Relaxed structures from a DFT study of vanadium (V, which isn't a vacancy) on Y's site in YAl3N4 (Cm)

They can include metastable forms and reference structures, such as a clean host or a free molecule. Learned potentials proposed many of the starting structures, and made any amorphous part.

A periodic cell (Al54N72VY17, charge +1, atomic moments summing to 0.9 μB), relaxed in r2SCAN:
144
Lattice="-6.4205 -3.2708 -10.0826 -5.9223 -11.4476 0.0128 -11.8446 6.5415 0.0256" pbc="T T T"
Y -12.321 -11.522 -10.051
Y -12.326 -8.205 -10.067
Y -18.268 -6.533 -10.054
Y -18.243 -3.244 -10.054
Y -18.272 -9.804 -10.047
Y -18.237 0.074 -10.045
N -12.201 -13.333 -8.846
N -18.128 1.885 -8.839
N -12.183 -9.862 -8.731
N -18.1 -8.166 -8.701
N -12.19 -6.56 -8.721
N -18.124 -4.892 -8.706
N -12.202 -3.279 -8.726
N -18.11 -1.585 -8.723
N -12.2 -0.004 -8.722
N -15.442 -9.815 -8.595
N -21.31 -8.175 -8.551
N -9.524 -8.186 -8.614
N -15.441 -6.538 -8.595
N -21.394 -4.932 -8.586
N -9.522 -4.905 -8.618
N -15.452 -3.264 -8.601
N -9.524 -1.642 -8.62
N -15.475 0.027 -8.605
Al -10.483 -9.823 -7.978
Al -16.396 -8.173 -7.962
Al -22.305 -6.595 -7.979
Al -10.488 -6.554 -7.98
Al -16.412 -4.903 -7.968
Al -10.504 -3.276 -7.981
Al -16.407 -1.624 -7.97
Al -10.493 0.003 -7.983
Al -16.388 1.693 -8
Al -7.769 -4.853 -7.665
Al -7.77 -1.692 -7.665
Al -13.672 -9.825 -7.628
Al -19.56 -8.172 -7.568
Al -13.675 -6.549 -7.611
Al -19.598 -4.904 -7.589
Al -13.684 -3.276 -7.613
Al -19.599 -1.622 -7.619
Al -13.68 0.002 -7.605
N -13.518 -11.498 -6.694
N -7.599 -6.494 -6.709
N -13.548 -8.197 -6.619
N -19.469 -6.532 -6.582
N -13.554 -4.915 -6.617
N -19.479 -3.251 -6.61
N -7.632 -3.271 -6.639
N -13.567 -1.637 -6.621
N -13.537 1.632 -6.613
N -5.124 -1.646 -6.175
N -16.981 1.652 -6.162
N -11.034 -9.822 -6.107
N -16.963 -8.175 -6.087
N -11.037 -6.548 -6.105
N -16.973 -4.898 -6.095
N -11.057 -3.275 -6.115
N -16.966 -1.627 -6.102
N -11.039 -0.009 -6.109
Al -11.925 -11.459 -5.632
Al -11.928 -8.185 -5.592
Al -17.85 -6.536 -5.57
Al -11.939 -4.915 -5.593
Al -17.856 -3.261 -5.589
Al -6.016 -3.266 -5.623
Al -11.945 -1.638 -5.597
Al -17.849 0.014 -5.62
Al -11.927 1.629 -5.585
Y -9.085 -6.538 -5.054
Y -9.09 0.002 -5.061
Y -9.129 -13.067 -5.004
Y -9.109 -9.826 -4.993
Y -15.04 -8.153 -4.988
Y -15.052 -4.908 -4.998
Y -9.133 -3.269 -5.025
Y -15.049 -1.663 -4.984
Y -15.058 1.633 -5.027
N -8.969 -8.164 -3.684
N -8.983 -4.912 -3.686
N -8.98 -1.622 -3.691
N -14.907 0 -3.672
N -8.976 1.63 -3.691
N -14.886 3.269 -3.675
N -8.916 -11.453 -3.608
N -14.938 -6.514 -3.606
N -6.308 -6.527 -3.593
N -14.947 -3.304 -3.605
N -6.293 -3.261 -3.576
N -12.254 -1.651 -3.552
N -6.288 -0.003 -3.58
N -12.227 1.626 -3.552
N -12.236 -8.174 -3.538
N -18.133 -6.543 -3.516
N -12.247 -4.911 -3.545
N -18.143 -3.264 -3.525
Al -7.264 -8.16 -2.938
Al -13.212 -6.53 -2.901
Al -19.046 -4.907 -2.882
Al -7.274 -4.899 -2.944
Al -13.218 -3.288 -2.904
Al -7.274 -1.633 -2.948
Al -13.2 -0.005 -2.928
Al -7.272 1.636 -2.944
Al -13.184 3.258 -2.925
Al -10.446 -8.174 -2.563
Al -10.465 -4.913 -2.569
Al -4.516 -3.261 -2.576
Al -10.466 -1.638 -2.576
Al -16.39 0.017 -2.563
Al -4.522 0 -2.574
Al -10.461 1.617 -2.576
Al -16.418 -6.559 -2.507
Al -16.427 -3.253 -2.509
N -10.274 -9.825 -1.572
N -10.341 -6.546 -1.572
N -4.408 -4.893 -1.597
N -10.343 -3.273 -1.585
N -16.282 -1.607 -1.558
N -4.352 -1.618 -1.578
N -10.332 -0.01 -1.587
N -10.348 3.242 -1.573
N -16.444 -4.905 -1.375
N -7.811 -8.161 -1.063
N -7.833 -4.902 -1.074
N -7.823 -1.636 -1.077
N -13.757 -0.008 -1.055
N -7.826 1.637 -1.072
N -13.804 -6.52 -1.033
N -13.806 -3.29 -1.034
N -1.701 0.002 -0.958
N -13.732 3.259 -1.049
Al -8.722 -6.535 -0.551
Al -8.724 -3.269 -0.558
Al -8.717 -0.004 -0.56
Al -8.729 3.262 -0.553
Al -8.675 -9.799 -0.525
Al -14.688 -4.904 -0.463
Al -14.657 -1.628 -0.538
Al -2.751 -1.647 -0.534
Al -14.639 1.632 -0.541
Y -5.892 -1.65 0.01
V -0.005 0.002 0
Y -5.888 1.63 0.006

A periodic cell (Al27N36VY8, charge +2), relaxed in HSE06 with forces of up to 0.20 eV/Å left:
72
Lattice="0 -9.8123 0 9.1326 0 5.0285 -8.6343 -4.9061 5.0669" pbc="T T T"
N 0.111 -8.473 1.129
N 0.109 -1.337 1.128
N 0.144 -4.906 1.284
Al 1.897 -8.234 2.049
Al 1.895 -1.576 2.048
Al 1.842 -4.904 2.068
Al -1.382 -11.394 2.412
Al -1.384 -8.229 2.412
Al -1.344 -4.906 2.394
N -1.213 -9.811 3.413
N -1.193 -6.578 3.356
N 4.707 -4.907 3.419
N -1.192 -3.232 3.356
N 4.775 -8.192 3.481
N 4.772 -1.621 3.48
N 1.293 -8.185 3.87
N 1.291 -4.904 3.93
N 1.293 -1.623 3.87
N -4.636 -9.81 3.969
N -4.653 -6.51 4.004
N -4.653 -3.297 4.004
N 7.486 -9.809 4.126
Al 0.401 -9.81 4.434
Al 0.416 -6.546 4.404
Al 0.417 -3.262 4.404
Al -5.524 -11.447 4.482
Al -5.525 -8.174 4.483
Al 6.359 -8.126 4.523
Al 6.325 -4.904 4.452
Al 6.356 -1.684 4.523
Al -5.534 -4.904 4.584
Y -2.7 -9.813 5.046
Y 3.209 -8.152 5.041
Y -2.671 -6.517 5.041
Y 3.208 -4.906 5.045
Y -2.672 -3.297 5.04
Y 3.208 -1.662 5.041
Y -8.612 -11.501 5.065
Y -8.612 -8.124 5.066
N -2.572 -11.47 6.373
N 3.331 -9.813 6.352
N -2.573 -8.157 6.373
N 3.306 -6.515 6.436
N 3.306 -3.298 6.437
N -5.86 -11.477 6.514
N 0.095 -9.811 6.474
N 6.004 -8.168 6.5
N -5.861 -8.144 6.514
N 0.124 -6.547 6.504
N -2.486 -4.907 6.458
N 6.001 -4.904 6.493
N 0.124 -3.264 6.504
N 6.004 -1.641 6.499
N -5.742 -4.905 6.569
Al -0.865 -11.442 7.128
Al 5.025 -9.811 7.125
Al -0.865 -8.181 7.128
Al -0.762 -4.905 7.126
Al 5.032 -6.515 7.153
Al 5.032 -3.294 7.153
Al 1.827 -13.042 7.525
Al -4.025 -11.465 7.517
Al 1.86 -9.813 7.479
Al -4.027 -8.161 7.517
Al 1.828 -6.584 7.523
Al -3.987 -4.906 7.546
N 1.98 -11.426 8.492
N 1.98 -8.199 8.493
N 1.782 -4.906 8.756
N -1.392 -11.432 9.013
N -1.393 -8.187 9.013
V 0.469 -4.904 10.074

A periodic cell (Al27N36VY8, charge +1, net moment 1 μB), relaxed in HSE06 with forces of up to 0.25 eV/Å left:
72
Lattice="0 -9.8123 0 9.1326 0 5.0285 -8.6343 -4.9061 5.0669" pbc="T T T"
N 0.123 -8.424 1.186
N 0.123 -1.393 1.187
N 0.144 -4.908 1.298
Al 1.862 -8.236 2.047
Al 1.862 -1.58 2.048
Al 1.845 -4.907 2.072
Al -1.356 -8.234 2.408
Al -1.34 -4.908 2.41
Al -1.355 -1.584 2.408
N -1.219 -9.814 3.437
N -1.195 -6.577 3.369
N 4.71 -4.91 3.424
N -1.196 -3.24 3.371
N 4.765 -8.195 3.469
N 4.765 -1.625 3.468
N 1.292 -8.186 3.895
N 1.288 -4.906 3.938
N 1.293 -1.628 3.897
N -4.639 -9.812 3.971
N -4.651 -6.519 3.995
N -4.652 -3.294 3.995
Al 0.399 -9.814 4.449
Al 0.409 -6.55 4.427
Al 0.408 -3.264 4.429
Al -5.528 -11.45 4.485
Al -5.529 -8.176 4.485
Al 6.371 -8.166 4.498
Al 6.332 -4.908 4.454
Al 6.371 -1.649 4.499
Al -5.554 -4.908 4.556
Y 3.215 -8.163 5.044
Y -2.677 -6.528 5.043
Y 3.212 -4.907 5.044
Y -2.679 -3.291 5.043
Y 3.216 -1.657 5.043
V 9.118 -0.004 5.025
Y -8.613 -11.492 5.065
Y -2.707 -9.816 5.057
Y -8.614 -8.133 5.066
N -2.57 -11.471 6.381
N 3.334 -9.816 6.362
N -2.57 -8.162 6.381
N 3.31 -6.52 6.425
N -2.504 -4.91 6.44
N 3.309 -3.297 6.426
N -5.853 -11.475 6.522
N 0.097 -9.814 6.487
N -5.853 -8.152 6.523
N 6.007 -8.175 6.503
N 0.117 -6.548 6.502
N 6.005 -4.907 6.497
N 0.116 -3.269 6.503
N 6.007 -1.64 6.502
N -5.756 -4.907 6.558
Al -0.86 -11.449 7.133
Al 5.034 -9.814 7.126
Al -0.86 -8.18 7.133
Al 5.035 -6.528 7.143
Al 5.035 -3.286 7.142
Al -0.789 -4.908 7.156
Al -4.031 -11.468 7.518
Al 1.861 -9.816 7.49
Al -4.032 -8.164 7.517
Al 1.833 -6.556 7.533
Al -4.003 -4.91 7.532
Al 1.832 -3.263 7.534
N 1.983 -11.439 8.49
N 1.983 -8.194 8.49
N 1.807 -4.91 8.686
N -1.399 -11.441 9.013
N -1.399 -8.185 9.012
N -1.2 -4.906 9.139

A periodic cell (Al27N36VY8, net moment 2 μB), relaxed in HSE06:
72
Lattice="0 -9.8123 0 9.1326 0 5.0285 -8.6343 -4.9061 5.0669" pbc="T T T"
N 0.129 -8.352 1.235
N 0.129 -1.46 1.235
N 0.148 -4.906 1.298
Al 1.834 -8.228 2.049
Al 1.834 -1.581 2.049
Al 1.847 -4.904 2.068
Al -1.329 -8.223 2.414
Al -1.328 -4.907 2.417
Al -1.328 -1.591 2.414
N -1.196 -6.562 3.392
N 4.712 -4.907 3.422
N -1.196 -3.252 3.392
N -1.223 -9.813 3.456
N 4.754 -8.19 3.457
N 4.753 -1.624 3.456
N 1.294 -8.182 3.922
N 1.293 -4.904 3.94
N 1.294 -1.626 3.922
N -4.641 -9.809 3.964
N -4.642 -6.522 3.985
N -4.642 -3.284 3.985
Al 0.408 -6.545 4.441
Al 6.335 -4.904 4.449
Al 0.408 -3.263 4.441
Al -5.528 -11.45 4.479
Al 0.397 -9.81 4.461
Al -5.527 -8.17 4.479
Al 6.373 -8.185 4.48
Al -5.568 -4.904 4.53
Al 6.373 -1.622 4.48
Y 3.221 -8.159 5.038
Y -2.683 -6.53 5.038
Y 3.215 -4.906 5.04
Y -2.683 -3.284 5.039
Y 3.221 -1.652 5.038
Y -8.615 -11.501 5.064
Y -2.716 -9.812 5.055
Y -8.616 -8.123 5.064
N -2.57 -11.463 6.383
N 3.342 -9.812 6.362
N -2.57 -8.163 6.383
N 3.327 -6.523 6.409
N -2.525 -4.907 6.415
N 3.327 -3.289 6.41
N -5.84 -11.464 6.52
N 0.099 -9.811 6.5
N -5.84 -8.156 6.52
N 6.013 -8.175 6.502
N 0.11 -6.544 6.5
N 6.015 -4.904 6.495
N 0.11 -3.265 6.5
N 6.014 -1.633 6.501
N -5.767 -4.904 6.552
Al -0.861 -11.447 7.134
Al 5.047 -9.81 7.12
Al -0.861 -8.174 7.134
Al 5.048 -6.532 7.136
Al 5.048 -3.277 7.136
Al -0.814 -4.904 7.167
Al -4.036 -11.466 7.514
Al 1.87 -9.814 7.492
Al -4.037 -8.161 7.514
Al 1.846 -6.536 7.526
Al -4.017 -4.907 7.518
Al 1.845 -3.28 7.526
N 1.992 -11.443 8.479
N 1.992 -8.184 8.48
N 1.861 -4.907 8.614
N -1.407 -11.441 9.009
N -1.407 -8.177 9.009
N -1.27 -4.903 9.08
V 0.486 -4.906 10.077

A periodic cell (Al27N36VY8, charge -1, net moment 3 μB), relaxed in HSE06:
72
Lattice="0 -9.8123 0 9.1326 0 5.0285 -8.6343 -4.9061 5.0669" pbc="T T T"
N 0.125 -1.453 1.237
N 0.152 -8.311 1.327
N 0.143 -4.924 1.28
Al 1.807 -1.565 2.04
Al 1.84 -8.221 2.071
Al 1.833 -4.913 2.058
Al -1.315 -8.221 2.431
Al -1.316 -4.912 2.412
Al -1.309 -1.58 2.4
N 4.75 -8.19 3.445
N -1.198 -6.554 3.414
N 4.703 -4.906 3.429
N -1.196 -3.252 3.384
N -1.226 -9.814 3.478
N 4.734 -1.633 3.453
N 1.29 -4.903 3.938
N 1.292 -1.62 3.932
N -4.636 -9.809 3.966
N 1.308 -8.178 3.962
N -4.629 -6.535 3.981
N -4.635 -3.286 3.985
Al 0.403 -3.26 4.435
Al -5.524 -11.452 4.481
Al 0.398 -9.806 4.474
Al -5.528 -8.172 4.478
Al 6.387 -8.202 4.456
Al 0.409 -6.544 4.456
Al -5.566 -4.914 4.519
Al 6.335 -4.903 4.451
Al 6.365 -1.621 4.475
Y 3.241 -8.166 5.04
Y -2.684 -6.539 5.045
Y 3.209 -4.904 5.048
Y -2.676 -3.281 5.03
Y 3.215 -1.653 5.044
Y -2.72 -9.813 5.063
Y -8.61 -8.103 5.077
N -2.573 -11.464 6.383
N 3.351 -9.813 6.367
N -2.574 -8.169 6.399
N 3.346 -6.533 6.4
N -2.539 -4.907 6.395
N 3.324 -3.284 6.411
N -5.823 -11.461 6.526
N 0.098 -9.812 6.511
N -5.846 -8.159 6.513
N 6.024 -8.18 6.505
N 0.104 -6.545 6.503
N 6.015 -4.906 6.498
N 0.093 -3.265 6.48
N 6.011 -1.634 6.505
N -5.763 -4.903 6.552
Al -0.865 -11.452 7.136
Al 5.057 -9.814 7.122
Al -0.862 -8.175 7.147
Al 5.061 -6.539 7.134
Al 5.044 -3.274 7.135
Al -0.831 -4.9 7.174
Al -4.037 -11.465 7.516
Al 1.878 -9.814 7.501
Al -4.054 -8.164 7.516
Al 1.859 -6.54 7.52
Al -4.018 -4.911 7.514
Al 1.824 -3.297 7.554
N 2.014 -11.434 8.475
N 1.997 -8.185 8.476
N 1.924 -4.937 8.55
N -1.43 -11.433 8.999
N -1.41 -8.179 9.018
N -1.346 -4.926 9.033
V 0.485 -14.591 9.998
Y 0.51 -11.565 10.068

A periodic cell (Al27N36VY8, charge -2, net moment 4 μB), relaxed in HSE06:
72
Lattice="0 -9.8123 0 9.1326 0 5.0285 -8.6343 -4.9061 5.0669" pbc="T T T"
N 0.145 -4.905 1.244
N 0.15 -8.343 1.271
N 0.15 -1.468 1.272
Al 1.821 -8.243 2.037
Al 1.826 -4.904 2.033
Al 1.822 -1.566 2.037
Al -1.292 -8.231 2.395
Al -1.304 -4.906 2.383
Al -1.292 -1.582 2.394
N 4.72 -8.172 3.445
N -1.187 -6.553 3.376
N 4.687 -4.909 3.432
N -1.186 -3.258 3.378
N 4.721 -1.645 3.444
N -1.22 -9.813 3.473
N 1.301 -8.186 3.937
N 1.302 -4.905 3.921
N 1.301 -1.623 3.938
N -4.615 -9.809 3.96
N 7.17 -9.809 3.966
N -4.585 -6.54 3.993
N -4.585 -3.264 3.992
Al 0.411 -6.545 4.426
Al 6.327 -4.904 4.449
Al 0.412 -3.264 4.427
Al -5.505 -11.449 4.478
Al 0.404 -9.81 4.463
Al -5.505 -8.171 4.479
Al 6.359 -8.187 4.464
Al -5.514 -4.904 4.522
Al 6.36 -1.621 4.464
Y 3.219 -8.162 5.043
Y -2.637 -6.54 5.042
Y -2.637 -3.278 5.043
Y 3.22 -1.646 5.042
Y -2.709 -9.813 5.058
Y 3.206 -4.904 5.068
N -2.572 -11.455 6.393
N 3.368 -9.811 6.36
N -2.572 -8.174 6.394
N 3.341 -6.54 6.41
N -2.536 -4.909 6.396
N 3.341 -3.268 6.409
N -5.827 -11.46 6.508
N 0.107 -9.811 6.512
N -5.827 -8.162 6.508
N 6.023 -8.173 6.508
N 0.093 -6.547 6.462
N 6.012 -4.904 6.493
N 0.094 -3.264 6.464
N 6.023 -1.635 6.506
N -5.74 -4.904 6.55
Al -0.86 -11.455 7.144
Al 5.072 -9.809 7.114
Al -0.86 -8.168 7.143
Al 5.059 -6.542 7.139
Al 5.06 -3.265 7.138
Al -0.83 -4.905 7.216
Al -4.055 -11.46 7.51
Al 1.901 -9.813 7.504
Al -4.055 -8.169 7.511
Al -4.006 -4.908 7.524
Al 1.834 -6.519 7.572
Al 1.835 -3.294 7.571
N 2.039 -11.427 8.469
N 2.04 -8.2 8.47
N 2.056 -4.906 8.519
N -1.437 -11.43 9.004
N -1.438 -8.19 9.004
V 0.476 -4.906 9.862
Y 0.519 -11.576 10.053
Y 0.519 -8.045 10.053

A periodic cell (Al27N36VY8, charge +2), relaxed in DD-RSH-CAM with forces of up to 0.22 eV/Å left:
72
Lattice="0 -9.8123 0 9.1326 0 5.0285 -8.6343 -4.9061 5.0669" pbc="T T T"
N 0.109 -8.465 1.121
N 0.108 -1.346 1.123
N 0.143 -4.906 1.286
Al 1.897 -8.235 2.047
Al 1.897 -1.574 2.048
Al 1.839 -4.905 2.066
Al -1.383 -11.393 2.411
Al -1.384 -8.231 2.41
Al -1.343 -4.906 2.392
N -1.211 -9.811 3.411
N -1.195 -6.579 3.356
N 4.712 -4.907 3.427
N -1.194 -3.232 3.355
N 4.776 -8.192 3.483
N 4.776 -1.622 3.483
N 1.293 -8.184 3.867
N 1.289 -4.904 3.928
N 1.292 -1.624 3.868
N -4.632 -9.81 3.967
N -4.652 -6.511 4.005
N -4.651 -3.297 4.005
N 7.487 -9.808 4.129
Al 0.402 -9.81 4.427
Al 0.413 -6.547 4.394
Al 0.413 -3.262 4.394
Al -5.523 -11.446 4.48
Al -5.524 -8.175 4.481
Al 6.356 -8.124 4.525
Al 6.33 -4.905 4.453
Al 6.356 -1.685 4.525
Al -5.534 -4.904 4.584
Y -2.699 -9.813 5.046
Y 3.208 -8.158 5.038
Y -2.671 -6.523 5.043
Y 3.205 -4.907 5.045
Y -2.671 -3.292 5.042
Y 3.207 -1.655 5.038
Y -8.609 -11.486 5.059
Y -8.609 -8.136 5.06
N -2.569 -11.469 6.373
N 3.326 -9.813 6.352
N -2.57 -8.159 6.374
N 3.302 -6.518 6.431
N 3.302 -3.296 6.431
N -5.861 -11.477 6.516
N 0.096 -9.811 6.476
N 6.001 -8.167 6.504
N -5.862 -8.144 6.517
N 0.123 -6.547 6.509
N -2.485 -4.907 6.454
N 5.996 -4.904 6.499
N 0.124 -3.264 6.51
N 6.001 -1.642 6.502
N -5.739 -4.904 6.571
Al -0.866 -11.441 7.13
Al 5.019 -9.811 7.122
Al -0.866 -8.182 7.131
Al -0.763 -4.905 7.124
Al 5.024 -6.513 7.153
Al 5.024 -3.296 7.152
Al 1.829 -13.036 7.523
Al -4.016 -11.463 7.521
Al 1.862 -9.813 7.485
Al -4.017 -8.163 7.521
Al 1.829 -6.589 7.522
Al -3.979 -4.907 7.549
N 1.985 -11.427 8.493
N 1.984 -8.199 8.494
N 1.784 -4.905 8.764
N -1.394 -11.434 9.016
N -1.394 -8.186 9.016
V 0.468 -4.906 10.075

A periodic cell (Al27N36VY8, charge +1, net moment 1 μB), relaxed in DD-RSH-CAM with forces of up to 0.16 eV/Å left:
72
Lattice="0 -9.8123 0 9.1326 0 5.0285 -8.6343 -4.9061 5.0669" pbc="T T T"
N 0.12 -8.43 1.183
N 0.119 -1.386 1.184
N 0.143 -4.908 1.292
Al 1.859 -8.234 2.046
Al 1.858 -1.581 2.047
Al 1.84 -4.907 2.07
Al -1.354 -8.231 2.41
Al -1.334 -4.909 2.409
Al -1.354 -1.586 2.411
N -1.218 -9.814 3.435
N -1.193 -6.575 3.374
N 4.711 -4.909 3.426
N -1.193 -3.242 3.374
N 4.769 -8.196 3.472
N 4.768 -1.623 3.471
N 1.293 -8.188 3.894
N 1.291 -4.907 3.936
N 1.293 -1.626 3.895
N -4.64 -9.813 3.97
N -4.652 -6.518 3.998
N -4.653 -3.295 3.997
Al 0.397 -9.813 4.445
Al 0.411 -6.55 4.42
Al 0.41 -3.264 4.421
Al -5.529 -11.451 4.481
Al -5.529 -8.176 4.481
Al 6.373 -8.163 4.498
Al 6.329 -4.907 4.451
Al 6.372 -1.652 4.498
Al -5.556 -4.907 4.558
Y 3.215 -8.159 5.041
Y -2.678 -6.527 5.042
Y 3.21 -4.91 5.045
Y -2.679 -3.293 5.041
Y 3.215 -1.658 5.041
V 9.118 -0.003 5.02
Y -8.614 -11.507 5.068
Y -2.709 -9.816 5.052
Y -8.615 -8.122 5.068
N -2.571 -11.47 6.378
N 3.335 -9.815 6.357
N -2.572 -8.163 6.379
N 3.311 -6.521 6.426
N -2.506 -4.909 6.439
N 3.31 -3.297 6.425
N -5.853 -11.474 6.523
N 0.094 -9.814 6.492
N -5.854 -8.153 6.524
N 6.006 -8.175 6.506
N 0.115 -6.548 6.507
N 6.005 -4.907 6.502
N 0.115 -3.268 6.507
N 6.005 -1.64 6.505
N -5.759 -4.907 6.563
Al -0.865 -11.449 7.132
Al 5.031 -9.814 7.125
Al -0.865 -8.179 7.132
Al 5.033 -6.527 7.147
Al 5.032 -3.288 7.146
Al -0.792 -4.908 7.154
Al -4.024 -11.469 7.52
Al 1.867 -9.816 7.487
Al -4.025 -8.163 7.52
Al 1.835 -6.561 7.533
Al -4.001 -4.91 7.534
Al 1.835 -3.259 7.533
N 1.985 -11.436 8.491
N 1.985 -8.196 8.492
N 1.807 -4.91 8.689
N -1.398 -11.438 9.014
N -1.398 -8.188 9.014
N -1.196 -4.907 9.141

A periodic cell (Al27N36VY8, net moment 2 μB), relaxed in DD-RSH-CAM with forces of up to 0.10 eV/Å left:
72
Lattice="0 -9.8123 0 9.1326 0 5.0285 -8.6343 -4.9061 5.0669" pbc="T T T"
N 0.128 -8.334 1.23
N 0.128 -1.477 1.23
N 0.147 -4.906 1.302
Al 1.83 -8.223 2.047
Al 1.829 -1.586 2.046
Al 1.843 -4.904 2.069
Al -1.323 -8.218 2.413
Al -1.325 -4.907 2.421
Al -1.323 -1.596 2.413
N -1.217 -9.813 3.448
N -1.195 -6.561 3.398
N 4.713 -4.907 3.425
N -1.195 -3.253 3.398
N 4.755 -8.189 3.457
N 4.754 -1.625 3.456
N 1.293 -8.181 3.921
N 1.294 -4.904 3.941
N 1.293 -1.626 3.921
N -4.639 -9.81 3.963
N -4.641 -6.523 3.985
N -4.641 -3.283 3.985
Al 0.407 -6.545 4.439
Al 6.333 -4.904 4.446
Al 0.408 -3.263 4.439
Al -5.527 -11.449 4.476
Al 0.397 -9.81 4.455
Al -5.526 -8.17 4.476
Al 6.371 -8.184 4.477
Al -5.565 -4.904 4.528
Al 6.37 -1.623 4.477
Y -2.712 -9.811 5.05
Y 3.219 -8.158 5.037
Y -2.684 -6.53 5.041
Y 3.215 -4.906 5.04
Y -2.685 -3.284 5.041
Y 3.219 -1.654 5.037
Y -8.616 -11.494 5.059
Y -8.616 -8.13 5.06
N -2.571 -11.46 6.38
N 3.344 -9.813 6.357
N -2.571 -8.166 6.381
N 3.326 -6.523 6.408
N -2.529 -4.907 6.416
N 3.326 -3.289 6.408
N -5.839 -11.462 6.522
N 0.099 -9.81 6.502
N -5.839 -8.159 6.522
N 6.012 -8.175 6.505
N 0.108 -6.543 6.506
N 6.014 -4.904 6.5
N 0.108 -3.266 6.506
N 6.012 -1.634 6.504
N -5.774 -4.904 6.555
Al -0.865 -11.447 7.132
Al 5.045 -9.81 7.119
Al -0.864 -8.175 7.133
Al 5.044 -6.532 7.136
Al 5.044 -3.277 7.136
Al -0.821 -4.905 7.17
Al -4.031 -11.465 7.515
Al 1.878 -9.814 7.489
Al -4.031 -8.162 7.515
Al 1.85 -6.535 7.529
Al -4.018 -4.907 7.519
Al 1.85 -3.281 7.529
N 1.996 -11.442 8.479
N 1.997 -8.186 8.48
N 1.87 -4.907 8.618
N -1.408 -11.44 9.007
N -1.408 -8.178 9.008
N -1.272 -4.903 9.084
V 0.488 -4.905 10.086

A periodic cell (Al27N36VY8, charge -1, net moment 3 μB), relaxed in DD-RSH-CAM with forces of up to 0.15 eV/Å left:
72
Lattice="0 -9.8123 0 9.1326 0 5.0285 -8.6343 -4.9061 5.0669" pbc="T T T"
N 0.127 -1.483 1.246
N 0.149 -8.286 1.324
N 0.142 -4.925 1.287
Al 1.806 -1.572 2.042
Al 1.831 -8.216 2.07
Al 1.831 -4.913 2.06
Al -1.308 -8.216 2.43
Al -1.313 -4.912 2.419
Al -1.306 -1.587 2.404
N 4.747 -8.188 3.445
N -1.198 -6.552 3.422
N 4.707 -4.906 3.43
N -1.197 -3.256 3.395
N -1.219 -9.814 3.473
N 4.736 -1.633 3.45
N 1.291 -4.903 3.94
N 1.292 -1.62 3.934
N -4.635 -9.809 3.964
N 1.304 -8.177 3.962
N -4.63 -6.535 3.98
N -4.634 -3.283 3.982
Al 6.334 -4.903 4.448
Al 0.402 -3.26 4.436
Al -5.523 -11.451 4.478
Al 0.398 -9.807 4.471
Al -5.528 -8.173 4.474
Al 6.38 -8.2 4.452
Al 0.408 -6.543 4.456
Al -5.566 -4.912 4.513
Al 6.364 -1.617 4.468
Y 3.236 -8.165 5.04
Y -2.688 -6.539 5.046
Y 3.212 -4.905 5.045
Y -2.681 -3.28 5.033
Y 3.217 -1.654 5.041
Y -2.717 -9.814 5.058
Y -8.611 -8.113 5.075
N -2.574 -11.46 6.382
N 3.352 -9.814 6.365
N -2.573 -8.172 6.396
N 3.345 -6.533 6.396
N -2.546 -4.907 6.393
N 3.328 -3.283 6.402
N -5.823 -11.458 6.528
N 0.098 -9.812 6.516
N -5.842 -8.163 6.515
N 6.022 -8.179 6.509
N 0.102 -6.544 6.509
N 6.015 -4.906 6.502
N 0.092 -3.266 6.489
N 6.012 -1.633 6.506
N -5.771 -4.903 6.554
Al -0.869 -11.451 7.136
Al 5.055 -9.814 7.12
Al -0.866 -8.175 7.146
Al 5.057 -6.539 7.133
Al 5.043 -3.273 7.133
Al -0.842 -4.9 7.174
Al -4.033 -11.463 7.515
Al 1.885 -9.815 7.501
Al -4.046 -8.166 7.516
Al 1.865 -6.536 7.522
Al -4.02 -4.909 7.513
Al 1.836 -3.297 7.548
N 2.016 -11.436 8.476
N 2.001 -8.184 8.476
N 1.937 -4.931 8.543
N -1.43 -11.434 8.999
N -1.411 -8.178 9.016
N -1.356 -4.919 9.03
V 0.489 -14.611 10.01
Y 0.509 -11.557 10.07

A periodic cell (Al27N36VY8, charge -2, net moment 4 μB), relaxed in DD-RSH-CAM:
72
Lattice="0 -9.8123 0 9.1326 0 5.0285 -8.6343 -4.9061 5.0669" pbc="T T T"
N 0.149 -8.328 1.269
N 0.145 -4.905 1.25
N 0.149 -1.483 1.27
Al 1.817 -8.239 2.037
Al 1.824 -4.904 2.036
Al 1.819 -1.571 2.038
Al -1.288 -8.227 2.396
Al -1.302 -4.906 2.386
Al -1.288 -1.587 2.396
N 4.721 -8.171 3.444
N -1.187 -6.551 3.38
N 4.688 -4.909 3.435
N -1.186 -3.26 3.383
N 4.723 -1.644 3.443
N -1.213 -9.813 3.467
N 1.302 -8.185 3.936
N 1.304 -4.905 3.923
N 1.301 -1.624 3.937
N -4.609 -9.809 3.959
N 7.179 -9.808 3.965
N -4.585 -6.542 3.992
N -4.585 -3.262 3.99
Al 0.409 -6.544 4.423
Al 6.325 -4.905 4.446
Al 0.411 -3.265 4.425
Al -5.503 -11.446 4.476
Al 0.405 -9.81 4.459
Al -5.501 -8.174 4.476
Al 6.358 -8.189 4.458
Al -5.513 -4.903 4.517
Al 6.36 -1.619 4.457
Y 3.219 -8.163 5.043
Y -2.639 -6.542 5.041
Y -2.641 -3.277 5.043
Y 3.221 -1.646 5.04
Y -2.703 -9.812 5.055
Y 3.205 -4.905 5.07
N -2.573 -11.453 6.391
N 3.369 -9.812 6.356
N -2.573 -8.175 6.391
N 3.336 -6.54 6.411
N -2.546 -4.909 6.394
N 3.339 -3.268 6.408
N -5.826 -11.458 6.51
N 0.107 -9.811 6.514
N -5.825 -8.164 6.51
N 6.022 -8.173 6.508
N 0.087 -6.545 6.462
N 6.01 -4.905 6.497
N 0.089 -3.264 6.467
N 6.023 -1.634 6.506
N -5.749 -4.904 6.552
Al -0.864 -11.455 7.143
Al 5.07 -9.809 7.112
Al -0.863 -8.167 7.143
Al 5.054 -6.542 7.138
Al 5.056 -3.265 7.137
Al -0.842 -4.906 7.206
Al -4.049 -11.458 7.511
Al 1.909 -9.813 7.503
Al -4.049 -8.171 7.511
Al -4.011 -4.908 7.523
Al 1.834 -6.52 7.581
Al 1.839 -3.293 7.577
N 2.046 -11.423 8.471
N 2.047 -8.205 8.473
N 2.058 -4.904 8.525
N -1.439 -11.43 9.003
N -1.442 -8.191 9.003
V 0.486 -4.907 9.881
Y 0.519 -11.567 10.049
Y 0.517 -8.053 10.046
